| compound | space group | method | result |
|---|---|---|---|
| C7H2F5NO | P21/c | r²SCAN+rVV10 | per-atom electron population of the occupied N(2p) states 4.1; mean energy of the filled nitrogen 2p states measured from the valence band edge -4.93 eV; per-atom electron population of the occupied F(2p) states 5.3; mean energy of the filled fluorine 2p states measured from the valence band edge -5.98 eV |
| Mn4Fe2Sb3 | P-4m2 | r2SCAN | per-atom electron population of the occupied Mn(3d) states 5.6; band center ε_3d − EF of occupied Mn states -3.59 eV; per-atom electron population of the occupied Fe(3d) states 6.9; band center ε_3d − EF of occupied Fe states -2.63 eV; per-atom electron population of the occupied Sb(5s) states 1.7; band center ε_5s − EF of occupied Sb states -10.41 eV |
| GaPTeS3 | P1 | r²SCAN+rVV10 | per-atom electron population of the occupied Te(5p) states 4.1; mean energy of the filled tellurium 5p states measured from the valence band edge -1.94 eV; per-atom electron population of the occupied S(3p) states 4.5; mean energy of the filled sulfur 3p states measured from the valence band edge -3.13 eV |
| NaLi2IrCl6 | R3 | r2SCAN | per-atom electron population of the occupied Ir(5d) states 7.4; mean energy of the filled iridium 5d states measured from the valence band edge -2.11 eV; per-atom electron population of the occupied Cl(3p) states 5.5; mean energy of the filled chlorine 3p states measured from the valence band edge -3.07 eV |
| TlF | P4/nmm | r²SCAN+rVV10 | per-atom electron population of the occupied Tl(6s) states 1.7; mean energy of the filled thallium 6s states measured from the valence band edge -2.52 eV; per-atom electron population of the occupied Tl(6p) states 0.7; mean energy of the filled thallium 6p states measured from the valence band edge -2.89 eV; per-atom electron population of the occupied F(2p) states 5.6; mean energy of the filled fluorine 2p states measured from the valence band edge -2.75 eV |
| TiFe2Ir | F-43m | r2SCAN | per-atom electron population of the occupied Ti(3d) states 2.9; band center ε_3d − EF of occupied Ti states -2.63 eV; per-atom electron population of the occupied Fe(3d) states 6.7; band center ε_3d − EF of occupied Fe states -2.69 eV; per-atom electron population of the occupied Ir(5d) states 8.0; band center ε_5d − EF of occupied Ir states -3.67 eV |
| In4VCl6 | P4/mnc | r²SCAN+U+rVV10 | per-atom electron population of the occupied In(5s) states 1.8; mean energy of the filled indium 5s states measured from the valence band edge -2.82 eV; per-atom electron population of the occupied In(5p) states 0.9; per-atom electron population of the occupied V(3d) states 3.6; mean energy of the filled vanadium 3d states measured from the valence band edge -0.99 eV; per-atom electron population of the occupied Cl(3p) states 5.4 |
| TlCrSnBr6 | P312 | r²SCAN+U+rVV10 | per-atom electron population of the occupied Tl(6s) states 1.9; mean energy of the filled thallium 6s states measured from the valence band edge -3.99 eV; per-atom electron population of the occupied Tl(6p) states 0.8; per-atom electron population of the occupied Cr(3d) states 4.5; mean energy of the filled chromium 3d states measured from the valence band edge -2.97 eV; per-atom electron population of the occupied Sn(5s) states 2.0 |